At the transition-state theory on optB88-vdW//r2SCAN+rVV10 level, the reaction O-H* + ZrCl4 → O-ZrCl3* + HCl at a full inhibitor layer of butanethiol (bound by BuSH + OH* → C4H9S* + H2O; 3.3 per nm²) on amorphous HfO₂ with 6.7×10¹⁴ OH/cm² (at a gas pressure of 10 Pa, in a 1.19 nm² simulation cell) (remark: not checked against measurements; from a constrained structure, not a true saddle; one patch of a glass that a learned potential made; with estimated vibrations) shows a Arrhenius activation energy of the reaction from the adsorbed state (250 °C) of 0.79 eV, a log10 of the rate constant of the reaction from the adsorbed state in s⁻¹ (250 °C) of 5.5 and a log10 of the reaction probability per collision (250 °C) of 0.0. At the r2SCAN+rVV10 level, the reaction MoCl5 → MoCl4* + Cl* at a full inhibitor layer of benzaldehyde (bound by benzaldehyde → benzaldehyde*; 2.2 per nm²), less one molecule per cell, on clean TiN (100) facet (lateral cell area: 1.78 nm²) (remark: not checked against measurements; an unconfirmed saddle; other bonds change too; the inhibitors move aside, over an unknown barrier) shows a transition-state energy (relative to the separated reactants) of -4.93 eV, an activation barrier (from the adsorbed state) of 0.76 eV and a shift of the transition-state energy by the inhibitor (inhibited less uninhibited surface, each at its best site) of 0.70 eV. According to transition-state theory on ωB97M-V//r2SCAN+rVV10, the reaction C2F3O2* + H2 → CF3COOH + H* at a full inhibitor layer of CF3COOH (bound by CF3COOH + OH* → C2O2F3* + H2O; 3.4 per nm²) on amorphous SiO2 with 4.1 OH per nm² (1.45 nm² cell, gas at 10 Pa) (remark: r2SCAN+rVV10 missed its lab check on layers' densities and losses; one patch of a glass that a learned potential made; the loss may only thin the layer; the slab has a lower form) has a log10 of the net rate per site in s⁻¹, ignoring competing reactions (150 °C) of -22.6, a log10 of the net rate per site in s⁻¹, ignoring competing reactions (250 °C) of -17.9, a log10 of the net rate per site in s⁻¹, ignoring competing reactions (350 °C) of -14.7 and a log10 of the net rate per site in s⁻¹, ignoring competing reactions (450 °C) of -12.4. At the transition-state theory on r2SCAN+rVV10 level, the reaction [C4H11O3Si]H* + HfCl4 → [C4H11O3Si]HfCl3* + HCl at a full inhibitor layer of butyltrihydroxysilane (bound by Si(nBu)(OH)3 → SiC4H11O3* + ½ H2; 5.1 per nm²) on bare Ru(0001) (1.57 nm² cell, gas at 10 Pa) (remark: not checked against measurements; with estimated vibrations) shows a log10 of the net rate per site in s⁻¹, ignoring competing reactions (150 °C) of -12.0, a log10 of the net rate per site in s⁻¹, ignoring competing reactions (250 °C) of -9.9 and a log10 of the net rate per site in s⁻¹, ignoring competing reactions (350 °C) of -8.4. According to transition-state theory on rev-vdW-DF2//r2SCAN+rVV10, the reaction Si2Cl6 → Si(SiCl3)Cl2* + Cl* at a full inhibitor layer of (dimethylamino)trimethylsilane (bound by SiMe3(NMe2) → SiC5H14N* + ½ H2; 2.0 per nm²) on clean tungsten (110) surface (at a gas pressure of 10 Pa, in a 1.48 nm² simulation cell) (remark: not checked against measurements; from a constrained structure, not a true saddle; the inhibitors move aside, over an unknown barrier; the top may be a constrained point on the way into the layer; with estimated vibrations) has a log10 of the reaction probability per collision (400 °C) of -9.3. At the transition-state theory on optB88-vdW//r2SCAN+rVV10 level, the reaction [C4H11O3Si]H* + HfCp(NMe2)3 → [C4H11O3Si]Hf(C5H5)(NMe2)2* + HNMe2 (HfCp(NMe2)3 = (cyclopentadienyl)tris(dimethylamido)hafnium) at a full inhibitor layer of butyltrihydroxysilane (bound by Si(nBu)(OH)3 → SiC4H11O3* + ½ H2; 5.4 per nm²), less one molecule per cell, on clean copper (111) surface (at a gas pressure of 10 Pa, in a 1.48 nm² simulation cell) (remark: not checked against measurements; from a constrained structure, not a true saddle; the reference layer relaxed to a lower form; with estimated vibrations) shows a Arrhenius activation energy of the reaction from the adsorbed state (250 °C) of 2.49 eV, a log10 of the rate constant of the reaction from the adsorbed state in s⁻¹ (250 °C) of -11.2 and a log10 of the reaction probability per collision (250 °C) of -24.0.